Compound; System; Functional; Remark; Surface preparation energy (distortion to the adsorption geometry) [eV]; ΔE_def of the adsorbate [eV]; Adsorbate-surface interaction energy E_int at the adsorbed geometry [eV]; Change in nonlocal dispersion energy on adsorption [eV]; Change in zero-point energy upon adsorption [eV]; Highest harmonic ν̃ of the adsorbate [1/cm]
SO2 on amorphous HfO2 with 6.7 OH/nm²; molecular adsorption, coverage 0.84 nm⁻²; r2SCAN+rVV10; "distant slab atoms move, so it may depend on the cell's size; one small patch, and a learned potential made the glass"; 1.65; 0.39; -3.23; -0.29; 0.08; 1150
O2 adsorbed on a free sheet of graphene; coverage 0.77 per nm², intact; r2SCAN+rVV10; -; 0.00; 0.00; -0.12; -0.08; 0.01; 1598